surface reaction N₂O_ads → N₂_ads + O_ads on Mo(110) with 1.8 × 10¹⁴ cm⁻² of preadsorbed CH₂CHCHCH₂, in-plane cell area 1.12 nm² by RPBE//rev-vdW-DF2 (remark: the layer has a lower arrangement that the search missed; the layer rearranges into a higher form than its reference, and a lower one may exist; no saddle, as the path falls straight to the products; the top lies below the separated reactants or products) => maximum of the proposed path's energy profile (separately adsorbed products set to zero) 3.20 eV, top of the proposed energy profile, with the gas-phase reactant as the zero of energy -1.80 eV
wurtzite zinc oxide, lithium dopant on a zinc site (LiZn), charge -1, C3v symmetry, local vibrational mode: the 2nd highest of 2, in a phonon gap by RPBE at r²SCAN's lattice (remark: its lab check passed, but had no case like this) => ω_harm 347 cm⁻¹
aqueous [Zr(C3H6NO3)(OH)3(H2O)], distorted octahedral, singlet, ligand bound by 1 amine N and 1 carboxyl O, protonated at alcohol O; ligand, in any protonation state: L-serinate by B3LYP-D4/C-PCM with no outer waters => maximum harmonic vibrational wavenumber 3849 cm⁻¹
reaction Ir(MeCp)(chd)* + O* → Ir(cyclo[CH2CHCHCHCHCH])(MeCp)* + OH* on Ir(211) precovered with 7.7 O per nm², 1.82 nm² cell, chd: 1,3-cyclohexadiene by harmonic transition-state theory on optB88-vdW//rev-vdW-DF2 (remark: the same calculation in rev-vdW-DF2 missed its lab check on clean surfaces' barriers; an adsorbate's ring lies on the surface, and has nearly left its metal; an adsorbed state may be short-lived; the barrier may be far too high, as the path may not begin at the reactant's lowest pose; may be too fast, as any rise to the separated fragments isn't counted) => log10 of the forward rate constant in s⁻¹ at 200 °C, per site at unit coverages -4.7, log10 of the forward rate constant in s⁻¹ at 300 °C, per site at unit coverages -1.9, log10 of the forward rate constant in s⁻¹ at 400 °C, per site at unit coverages 0.1
monolayer of MoS2, then modified (S replaced by 2 O: 2.9 per nm²), recoil ejection of MoO from the surface, 9.188 eV recoil of MoO as a whole along the outward surface normal, 1 Mo-S and 3 Mo-O bonds to the surface, Mo 1.53 Å below the highest atom, 1.40 nm² cell, 0 K, single trajectory, departing fragment = kicked atoms plus any ligands still attached, minus any atoms that broke away by r²SCAN molecular dynamics => backward pull on the departing fragment at 148.9 fs 1.30 eV/Å, backward pull on the departing fragment at 184.9 fs 0.74 eV/Å, backward pull on the departing fragment at 232.89 fs -0.69 eV/Å, backward pull on the departing fragment at 274.89 fs 1.19 eV/Å
Zn in place of one Sc atom 4.8 Å below the Sc-terminated ScSi(010) surface, axes c < a < b by rev-vdW-DF2 => vertical offset of Zn above the highest atoms of the clean substrate -4.57 Å, Zn off-centering distance 0.25 Å, r(Zn–nearest Si) 2.55 Å, Bader charge on Zn 0.17 e, maximum host-atom displacement Δr_max 0.06 Å
amorphous gallium zinc oxide with an atomic Ga:Zn ratio of 2:1, O atom (bonded to 2 Ga and 2 Zn at 1.87 to 2.23 Å), non-defective cell, melt-quench realization 7 by r²SCAN with semicore states (remark: such values missed their lab check; a learned potential made the glass) => ¹⁷O NMR quadrupolar coupling parameter C_Q -3.75 MHz
(001)-oriented anatase TiO₂ after surface hydroxylation (4.7 × 10¹⁴ terminal OH groups/cm²), surface Ti atom (bonded to 5 O, and to O of the adsorbate; 1.5 Å below the adsorbate-free surface's top heavy atom) beside the adsorbed product of the step O-H* + Ti(OEt)4 → O-Ti(OEt)3* + EtOH, adsorbate coverage of 0.78 per nm² by r²SCAN ΔSCF on r²SCAN+rVV10 geometries (remark: its lab check passed, but had no case like this; the real surface's full reconstruction is left out; the product may have lower forms; less sure for a transition metal in a compound) => Ti 2p3/2 binding energy shift relative to the substrate peak -0.15 eV, initial-state Ti 2p3/2 chemical shift referenced to the substrate signal -0.20 eV, final-state relaxation term in BE(Ti 2p3/2) − BE(substrate Ti 2p3/2) 0.05 eV
elementary step Si₃H₈(ads) + Cl(ads) → SiH₃SiH₂SiH₂(ads) + HCl(ads) on tetragonal WSi₂(112) (Si termination) precovered with 8.0 Cl nm⁻², in-plane cell area 1.24 nm² by rev-vdW-DF2 (remark: this method missed its lab check on clean surfaces' barriers; the surface itself rearranges; the layer rearranges into a lower form than its reference; the layer has a lower arrangement that the search missed; the barrier may be too high, as the path starts above the reactants' lowest state; the layer rearranges into a higher form than its reference, and a lower one may exist; may include a further rebuilding of the surface) => reaction barrier referenced to the separately adsorbed reactants 1.96 eV, reverse activation barrier from the separately adsorbed products 1.04 eV
NF₃ on an initially clean (100) surface of MgO, coverage 0.71 per nm², reacted: split into NF (on Mg and O) and 2 × F (on Mg), 2 F-N bonds opened by RPBE-D3//r²SCAN+rVV10 (remark: not checked against measurements; other products may be lower) => adsorption energy with surface reaction, referenced to the gas-phase molecule (exothermic negative) -1.49 eV
Si–Sb bond rupture of SiF₃–SbH₂, a Si:Sb cluster model, by water-solvated OH⁻, plus 3 explicit H2O, etchant conc. 1 M, proceeding associatively by PBE0-D3(BJ)/SMD//B3LYP-D4 (remark: this method missed its lab check) => ΔG(separated reactants → reactant complex) at 25 °C 34.5 kJ mol⁻¹, ΔG(INT1, adduct) at 25 °C relative to separated reactants -57.2 kJ mol⁻¹, G_rel(TS2) at 25 °C (Si–Sb bond rupture, isolated reactants = 0) -26.3 kJ mol⁻¹, ΔG(separated reactants → Int2) at 25 °C, with the bond cleaved and a new substituent on the central atom -49.9 kJ mol⁻¹, Gibbs energy at 25 °C of the third reaction intermediate (bond broken, new group bonded to the center) minus that of the separated reactants -36.3 kJ mol⁻¹, TS4 Gibbs energy ΔG referenced to the separate reactants at 25 °C (transfer of hydrogen) -27.7 kJ mol⁻¹
the aqueous cleavage of the Si-N bond of Si(NHSiH3)2(NH2)-NH2 (a cluster model of silicon nitride) by H3PO4, 3 further explicit waters, etchant at 1 mol/L, associative path by LC-ωPBE-D3(BJ)/SMD//B3LYP-D4 (remark: this method missed its lab check) => ΔG(INT1, adduct) at 25 °C relative to separated reactants -41.9 kJ mol⁻¹, Gibbs free energy change from the isolated reactants to the second transition state (involving 2 H transfers) at 25 °C -38.7 kJ mol⁻¹, relative free energy at 25 °C of the adduct formed as the second intermediate, with the sum of the isolated reactants set to zero -56.5 kJ mol⁻¹, ΔG(TS3, Si–N cleavage) vs. separated reactants at 25 °C -36.9 kJ mol⁻¹
Ni at the coincidence interface of Mo(110) with two sheets of graphene, one solute atom per 1.12 nm², matched at 16:22 surface cells, rotated by 6.2°, graphene strained by -0.1% and -2.6% by rev-vdW-DF2 (remark: not checked against measurements; an idealized interface, with no sites tried inside the graphene) => lowest segregation energy, referenced to a substitutional site in bulk Mo (negative values favour segregation) -0.88 eV
Si(100)(2×1) with 0.5 ML OH and 0.5 ML H paired on each dimer, with OH confined to one side of the row, Cl atom (bonded to Nb; Cl-Nb 2.27 Å) of intact adsorbed NbCl5, adsorbate coverage of 0.85 per nm² by HSE06 ΔSCF on r²SCAN+rVV10 geometries (remark: not checked against measurements; the surface is metastable, as it has a lower form; less sure, as electrons probably drifted into a level that the hole pulls down) => core-level Cl 2p3/2 binding-energy shift relative to Cl bonded to Nb in gaseous NbCl₅, a mean over 5 such atoms -2.05 eV
initially unpassivated InP(110) with fluorine adsorbed to an areal density of 2.7 atoms/nm², removal of one surface atom as InF3(g), surface area of 1.47 nm² per cell by r²SCAN+rVV10 (remark: not checked against measurements; a rebuilt layer, which a real surface needn't reach; an upper bound) => minimum removal energy over the sites sampled, any ligands coming from the surface 6.01 eV
hexagonal La2O3 [P-3m1], N on O's site next to N on O's site, charge +2, spin 1, on the O site with 6 La at a mean 2.73 Å and the O site with 4 La at a mean 2.39 Å, about Cs symmetry, nucleus: N with 1 N at 1.26 Å and 3 La at 2.46 to 2.61 Å, part of the defect, 1.26 Å from the atom with the most spin by r²SCAN on HSE06 geometries (remark: the sign means little, as η is near 1) => quadrupolar coupling constant CQ for nitrogen-14 -0.55 MHz
amorphous indium gallium oxide with an atomic In:Ga ratio of 1:1, Ga atom (bonded to 4 O; 3.04 Å from the defect) at an O vacancy (charge +2; the missing O was bonded to 2 In and 1 Ga; nearest metals In at 2.1 Å, In at 2.7 Å, Ga at 3.0 Å, Ga at 3.0 Å and Ga at 3.2 Å) by HSE06 on r²SCAN geometries (remark: such values missed their lab check; a learned potential made the glass; includes a lasting rearrangement of the glass) => ⁷¹Ga quadrupolar coupling constant C_Q -15.6 MHz
titanium nitride [Fm3̄m], close-packed B-type step (triangular microfacet) on the Ti-terminated (111) surface, step one layer high on the unreconstructed (332) vicinal surface (terrace width 13.8 Å), edge termination lowest in PBEsol energy at midway μ, least-coordinated atom Ti, 3-fold, N-rich by 0.67 atoms per period relative to bulk and terrace stoichiometry by PBEsol => decrease in step formation energy per step period upon structural relaxation 382 meV, excess broken bonds over the flat terrace per repeat unit of the step edge (bond length ≤ 2.53 Å) 0.00, period along the step edge 2.98 Å, h_step 2.43 Å
β-Si3N4(0001) with 6.0 NH2 and 6.0 NH per nm², then modified (added HF: 1.3 per nm²), recoil ejection of NH3 from the surface, kick along the outward normal to the group NH3 as a whole, which has no covalent bonds to the surface and whose N lies 0.64 Å below the highest atom, 1.50 nm² cell at 0 K by r²SCAN (remark: not checked against measurements) => unrelaxed removal energy of neutral NH₃ (all atoms fixed) 0.43 eV
the aqueous equilibrium [Pt(NO3)(H2O)3]⁺ + NO3⁻ ⇌ [Pt(NO3)2(H2O)2] + H2O, ligand, in any protonation state: nitrate by ωB97M-V/SMD//B3LYP-D4 with 12 explicit outer waters (remark: this method missed its lab check; the method's mean absolute error on like measurements is 2.5 log units) => log10 of the association constant at 25 °C -2.4, ΔrG⦵(25 °C) 13.8 kJ mol⁻¹
the reaction Al(C2H5)3* → Al(C2H5)2* + C2H5* on Al-terminated Al3Ta(110) precovered with 2.9 N(CH3)2 per nm², 1.4 nm² cell by harmonic transition-state theory on optB88-vdW//rev-vdW-DF2 (remark: the same calculation in rev-vdW-DF2 missed its lab check on clean surfaces' barriers; it may split as it lands; the layer rearranges into a higher form than its reference, and a lower one may exist; may be too fast, as any rise to the separated fragments isn't counted) => log₁₀ of the forward rate constant kf (s⁻¹) at 200 °C 7.6, log₁₀ of the forward rate constant kf (s⁻¹) at 300 °C 8.0, log₁₀ of the forward rate constant kf (s⁻¹) at 400 °C 8.4
SiI2 adsorbed on Si-terminated NbSi2(10-12) precovered with 15.6 Si per nm², 1.53 nm² cell by rev-vdW-DF2 (remark: the surface itself rearranges; the layer rearranges into a lower form than its reference; an adsorbed state may be short-lived; the layer has a lower arrangement that the search missed; the layer is metastable) => d_min(I–Si), adsorbate I to surface Si 2.90 Å, shortest silicon-silicon bond from adsorbate to surface 2.40 Å, longest I-Si bond length in the adsorbate 2.64 Å
In-for-P substitution near the interface of pseudomorphic In₀.₅Ga₀.₅As on InP(001), 5.2 Å from the interface 1 plane, in InP, coordinated to 4 In by HSE06 (remark: one site in one model) => net spin polarization N↑ − N↓ in charge state +2 0.00 μB, nearest-neighbor distance of the In atom, to In, charge state +2 2.723 Å, atomic charge of In in the intrinsic atomic orbital basis, charge state +2 0.12 e
gallium vacancy near the interface of HfO₂ with the (0001) surface of GaN, 0.9 Å into GaN from interface 1, Ga-polarity (0001) face of GaN touching HfO₂, 3 bonds to N and 1 to O by HSE06 (remark: one site in one model; the defect moves or rebonds away from this site; this method missed its lab check) => one third of the trace of the 14N hyperfine tensor A, atom with the most spin, charge state +2 45.5 MHz
ZnEt2 adsorbed on Ge(110), with one H on each top Ge atom, non-dissociative adsorption, θ = 0.74 nm⁻² by RPBE-D3//r²SCAN+rVV10 (remark: not checked against measurements) => Ead (negative values indicate attraction to the surface) -0.49 eV
monolayer In₂S₂Se in the α-In₂Se₃ structure with atomic sequence S–In–Se–In–S from bottom to top, polar initial geometry, 4-coordinated metal lower and 6-coordinated metal upper, then relaxed by HSE06 on r²SCAN+rVV10 geometries (remark: not checked against measurements; another form is lower than the polar one) => valence-band maximum (VBM) aligned to the vacuum above the slab (at a fraction 0.25 of the Γ→M line) -7.275 eV, CBM at Γ vs. vacuum (top surface) -5.694 eV
hydroxylated α-Al2O3(0001), with 15.3 bridging OH per nm², C atom (in C3H8AlO2; bonded to 3 H and C; one of 2 alike) of the adsorbed product of the step O-AlMe(OiPr)* + H2O → O-Al(OH)(OiPr)* + CH4 (earlier: AlMe2(OiPr) monomer binds at O-H and loses Me as CH4), coverage 0.73 per nm² by PBEsol ΔSCF on r²SCAN+rVV10 geometries (remark: not checked against measurements; the product may have lower forms) => shift in carbon 1s binding energy from that of carbon bonded to 3 H and one C in gaseous dimethylaluminium isopropoxide -1.69 eV
1T-hafnium disulfide, lead dopant on a hafnium site (PbHf), μi = μi(pure element) for every species by r²SCAN+rVV10 with HSE06 band edges (remark: not checked against measurements) => formation energy ΔEf with the Fermi level at the center of the bandgap 5.62 eV, favoured charge state with the Fermi energy at the middle of the band gap -2 e
layered hexagonal GaN alloyed with In (16.7% of the cation sublattice), flat layers imposed, Ga₄₀In₈N₄₈ SQS supercell, one configuration, coherent with wurtzite (0001) at -1% biaxial strain by r²SCAN+rVV10 (remark: not checked against measurements) => ΔE relative to the wurtzite film 601.8 meV per formula unit
monoclinic hafnium oxide, tantalum interstitial defect (Taᵢ), most favourable atomic arrangement for each defect charge by HSE06 (remark: not checked against measurements) => defect relaxation volume for q = 0 12.8 Å3
zinc-blende GaAs [F-43m], Pt on Ga's site, charge -2, spin 1/2, about Cs symmetry, nucleus: As with 1 Pt at 2.42 Å and 3 Ga at 2.43 to 2.44 Å, 2.42 Å from the atom with the most spin by PBEsol on HSE06 geometries => integrated spin magnetization in the atom's Voronoi volume 0.153 electrons
a-Al₂O₃-coated a-InGaZn₄O₇, O atom (bonded to 1 Ga at 1.84 Å, 2 Zn at 1.95 to 2.05 Å and 1 In at 2.21 Å; 3.0 Å from the defect's centre; 4.1 Å into the amorphous InGaZn4O7 from the interface) at C on O's site with added H (charge 0; spin moment 1 μB; 1.4 Å into the amorphous InGaZn4O7 from the interface) in a stack by HSE06 (remark: one small model of the interface; includes a wider rearrangement of the stack; atoms move off their sites) => oxygen partial atomic charge (IAO scheme, ground state) -1.05 e